Calculated properties

HISS gives a Si dangling bond (backed by two Si and one O) with Sb in place of the Si near the interface of HfO2/SiO2 on Si(001) (0.6 Å inside the Si from interface 1, where its top (001) surface meets SiO2) (remark: one site in one model; shallow levels aren't counted) a stable defect charge state q from VBM to CBM of Si of 0.00 e.
HISS predicts that a regular Si-Si bond near the interface of Si4O5N2 on Si(001) (1.0 Å into the Si from interface 1) (remark: one site in one model; shallow levels aren't counted) has a stable defect charge state q from VBM to CBM of Si of 0.00 e.
HSE06 gives O vacancy close to the Si(001)/HfO2 interface (0.3 Å into the amorphous HfO2 from interface 1, the upper (001) face of Si against HfO2) (remark: one site in one model; shallow levels aren't counted; the defect moves or rebonds away from this site; a nearby site is lower) a stable defect charge state q from VBM to CBM of Si of 0.00 e.
r2SCAN predicts that a near-interface O vacancy in interface model 3 of SiO2 on Si(001) (5.6 Å deep in the a-SiO2 layer measured from interface 1, bonded to 2 Si) (remark: one site in one model; shallow levels aren't counted) has a stable defect charge state q from VBM to CBM of Si of 0.00 e.
HISS gives a Si DB (back bonds: 2 Si, 1 O) + H near the Al2O3/Si(001) interface (0.6 Å into the silicon from its lower (001) interface with Al2O3 (interface 2)) (remark: one site in one model; shallow levels aren't counted; a lower structure may be missing) a stable defect charge state q from VBM to CBM of Si of 0.00 e.
TASK predicts that an N dangling bond bonded to two Si, close to the interface of Si2N2O on (001) Si (a-Si2N2O side of interface 2, d = 3.2 Å) (remark: one site in one model; shallow levels aren't counted) has a stable defect charge state q from VBM to CBM of Si of -1 e.
r2SCAN gives an N vacancy complexed with added hydrogen near the interface of a Si3N4 film with its Si(001) substrate (distance from interface 1 into the Si: 0.1 Å) (remark: one site in one model; shallow levels aren't counted; includes a wider rearrangement of the stack) a stable defect charge state q from VBM to CBM of Si of 0.00 e.